With the study of doping limits (r2SCAN, against HSE06's band edges), we obtain for BaAl2Ti2O8 [P-3] a p-type doping limit above the valence-band top of 2.44 eV. Calculations on LiEu4B3N6 [Im-3m] with DFT-r2SCAN yield a largest atomic moment of 6.72 μB, a magnetisation of 1.66 T, a size of the spin polarisation at Fermi level of 100 % and a lead of parallel spins over the best other order of 22 meV per magnetic atom. With DFT-r2SCAN, we obtain for the neutral Mg vacancy in rhombohedral MgZrO3 [R-3, #148] a change of the net moment by a vacancy of 0.00 μB. With r2SCAN+rVV10, we obtain for monoclinic Zn3PI2Br [Pm, #6] a shear modulus of 16 GPa and a Young's modulus of 41 GPa.